Calculated properties

- Mn₂Al₃Si₂ in Cm, neutral aluminum vacancy (V_Al) (site 3 of 3), 35-site supercell: DFT-r2SCAN N(E) within ~0.4 eV of EF 0.427 states/eV per atom, spin polarization around the Fermi energy -10.49 %, total spin moment ms of the cell 4.062 μ_B, maximum site-projected spin moment 2.818 μ_B
- Pd₃ZnO₆ in Cmmm, neutral palladium vacancy (V_Pd) (4-fold site), 40-site supercell: r2SCAN+D3(BJ) total spin moment ms of the cell 2 μ_B, maximum site-projected spin moment 0.340 μ_B
- K₂SrCd₂O₄ in C2/m, (010) facet, 3.7 Å thick: MACE-MPA-0 (machine-learned potential) specific surface energy 0.55 J/m²
- MgZn5O6 in P-4m2, neutral H interstitial, 48-atom cell, from the pure elements: PBEsol+D3(BJ) (remark: doubtful: it includes the strain energy of another functional's geometry) formation energy E_f 0.99 eV